With RPBE on r²SCAN geometries, we obtain for Co at the Ta position in hexagonal AlCTa2 (P63/mmc) (remark: not checked against measurements) a heat of solution of cobalt (references: bulk Co and bulk Ta) of 2.05 eV. With r²SCAN+rVV10 on r²SCAN geometries, we obtain for an extra Ga atom in fluorosilicate glass (SiOF) with 7% F (charge 0, mean over cells' lowest sites) (remark: not checked against measurements; the glass is a bond-switching model) a heat of solution relative to bulk Ga of 2.49 eV and a solution energy relative to an isolated Ga atom of -0.54 eV. With RPBE on r²SCAN geometries, we obtain for Ni at the C position in cubic CTi (Fm-3m) (remark: not checked against measurements) a solution energy of Ni relative to bulk Ni and diamond of 3.33 eV. With r²SCAN, we obtain for Al at the Ta position in cubic CTa (Fm-3m) (Δμ_i ≤ 0 and vacancy E_f ≥ 0 as the only bounds on the rich limits, no limits from other compounds) (remark: not checked against measurements) a dissolution energy of Al from bulk Al (Ta-rich) of 0.69 eV and a dissolution energy of Al from bulk Al (C-rich) of 0.06 eV. Calculations on Ru at the N position in trigonal NNb2 (P-31m) (energetically preferred site among the inequivalent ones) with PBEsol on r²SCAN geometries (remark: not checked against measurements) yield an E_sol(Ru) vs. bulk Ru and N2 of 7.28 eV. With r²SCAN, we obtain for a single Mo impurity in phosphosilicate glass at 1 P : 8 Si (q = +2 e, Fermi level in mid-gap, arithmetic mean over the global-minimum sites of the cells) (remark: not checked against measurements; the glass is a bond-switching model) a heat of solution relative to bulk Mo of 4.26 eV and a solution energy relative to an isolated Mo atom of -1.35 eV. Calculations on interstitially incorporated Rh in amorphous Al2O3 (q = -1 e, Fermi level in mid-gap, arithmetic mean over the global-minimum sites of the cells) with r²SCAN (remark: not checked against measurements; a learned potential made the glass) yield a heat of solution relative to bulk Rh of 3.88 eV and a solution energy relative to an isolated Rh atom of -1.52 eV. With optB86b-vdW on r²SCAN geometries, we obtain for Co at the C position in hexagonal CW (P-6m2) (Δμ_i ≤ 0 and vacancy E_f ≥ 0 as the only bounds on the rich limits, no limits from other compounds) (remark: not checked against measurements) a dissolution energy of Co from bulk Co (W-rich) of 5.13 eV and a dissolution energy of Co from bulk Co (C-rich) of 5.62 eV. With RPBE on rescaled r²SCAN geometries, we obtain for an O interstitial defect in cubic Ni3Si (Pm-3m) (lowest-energy site, O coordinated by 1 Si and 3 Ni, O from H2O with H2 as by-product) (remark: not checked against measurements) a solution energy E_sol excluding zero-point energy of 3.64 eV and an E_sol incl. r2SCAN ZPE of 3.46 eV. Calculations on one Ar atom in vitreous HfO2 (energetically preferred site in one glass model, centered 1.68 Å from the nearest atom of the unperturbed network, closest approach Ar–O at 2.62 Å) with rev-vdW-DF2 on r²SCAN+rVV10 geometries (remark: not checked against measurements; a learned potential made the glass; bonds of the glass change) yield a solution energy (relative to the free gas, negative if bound) of 1.72 eV. Calculations on one H2 molecule in Si32P4O74 model of phosphosilicate glass with one phosphorus atom per eight silicon atoms (energetically preferred site in one glass model, centered 2.97 Å from the nearest atom of the unperturbed network, closest approach H–O at 2.61 Å) with r²SCAN on r²SCAN+rVV10 geometries (remark: not checked against measurements; the glass is a bond-switching model) yield a solution energy (relative to the free gas, negative if bound) of -0.04 eV. Calculations on one CH4 molecule in amorphous organosilicate dielectric (SiCOH) containing one -CH3 group per silicon atom (simulated as Si22C22O33H66) (most stable site in a single supercell, center 2.81 Å from the nearest unperturbed host atom, shortest guest–host distance d(H–H) = 2.43 Å) with r²SCAN+rVV10 (remark: not checked against measurements; the glass is a bond-switching model) yield a solution energy (relative to the free gas, negative if bound) of -0.29 eV and a zero-point correction to the dissolution energy of 0.04 eV. With r²SCAN, we obtain for interstitially incorporated Si in amorphous W36Si14N50 (seeded in the largest open-volume sites and relaxed, site-averaged) (remark: not checked against measurements; a learned potential made the glass) a heat of solution relative to bulk Si of 0.03 eV. Calculations on Li at the Si position in cubic CoSi2 (Fm-3m) with optB86b-vdW on r²SCAN geometries (remark: not checked against measurements) yield a heat of solution of lithium (references: bulk Li and bulk Si) of 1.32 eV. With r²SCAN, we obtain for S at a vacancy trap site in cubic Cu (Fm-3m) (S coordination: 12 Cu, incl. E_f(vacancy), S source: H2S, H2 released) (remark: not checked against measurements) a solution energy E_sol excluding zero-point energy of 0.89 eV and a ZPE-corrected solution energy of 0.77 eV. Calculations on densified a-SiO2 with one extra Cu atom (q = +2 e, Fermi level in mid-gap, arithmetic mean over the global-minimum sites of the cells) with DD-PBE0 on r²SCAN geometries (remark: not checked against measurements; the glass is a bond-switching model) yield a solution energy relative to an isolated Cu atom of -0.13 eV. Calculations on nitrogen trapped by the scandium vacancy in cubic Al3Sc (Pm-3m) (4 Al and 1 Sc around N, counting Sc vacancy formation relative to pure Sc, N supplied by NH3 with loss of H2) with r²SCAN (remark: not checked against measurements) yield a solution energy E_sol excluding zero-point energy of 2.55 eV and a ZPE-corrected solution energy of 2.12 eV. Calculations on interstitial Ta in TiN (Fm-3m) with r²SCAN (remark: not checked against measurements; it pushes an atom of Ti off its site) yield a heat of solution of Ta from bulk tantalum of 10.47 eV. Calculations on an extra Al atom in fluorosilicate glass (SiOF) with 7% F (charge +3, Fermi level at mid-gap, mean over cells' lowest sites) with PBEsol on r²SCAN geometries (remark: not checked against measurements; the glass is a bond-switching model) yield a heat of solution relative to bulk Al of 4.27 eV and a solution energy relative to an isolated Al atom of 0.46 eV. Calculations on Ru at the B position in hexagonal B2Zr (P6/mmm) (Δμ_i ≤ 0 and vacancy E_f ≥ 0 as the only bounds on the rich limits, no limits from other compounds) with PBEsol on r²SCAN geometries (remark: not checked against measurements; may not be converged with the cell's size) yield a dissolution energy of Ru from bulk Ru (Zr-rich) of 4.30 eV and a dissolution energy of Ru from bulk Ru (B-rich) of 5.92 eV. Calculations on one CO2 molecule in amorphous Si4O5N2 (at one cell's lowest site, centred 2.7 Å from the nearest atom of the undisturbed glass, closest contact C to O 2.74 Å) with r²SCAN on r²SCAN+rVV10 geometries (remark: not checked against measurements; a learned potential made the glass; for the intact gas, which may also react with the glass) yield a solution energy (relative to the free gas, negative if bound) of -0.08 eV. Calculations on an extra Ga atom in amorphous Al2O3 (charge 0, mean over cells' lowest sites) with DD-PBE0 on r²SCAN geometries (remark: not checked against measurements; a learned potential made the glass; charge or spin leaves the guest in some cells; an electronic state is unsure) yield a solution energy relative to an isolated Ga atom of 0.06 eV. Calculations on hydrogen trapped by the titanium vacancy in orthorhombic Si2Ti (Cmcm) (H with 2 Si and 2 Ti neighbors, including Ti vacancy formation, chemical potentials from gaseous H2 for H and the pure element for Ti) with r²SCAN (remark: not checked against measurements) yield a solution energy E_sol excluding zero-point energy of 3.73 eV and a ZPE-corrected solution energy of 3.75 eV. Calculations on chlorine trapped by the aluminum vacancy in cubic AlRh (Pm-3m) (Cl with 8 Rh and 6 Al neighbors, including Al vacancy formation, chemical potentials from gaseous Cl2 for Cl and the pure element for Al) with r²SCAN+rVV10 on rescaled r²SCAN geometries (remark: not checked against measurements) yield a solution energy E_sol excluding zero-point energy of 4.77 eV and an E_sol incl. r2SCAN ZPE of 4.78 eV.